Calculated properties

Compound & Symmetry & System & Theory & Calculated minimum direct band gap [eV] \\
\hline
Li$_{2}$BaGeO$_{4}$(100) & I-42m, tetragonal & d$_{slab}$ = 13.4 Å & r2SCAN & 3.566 \\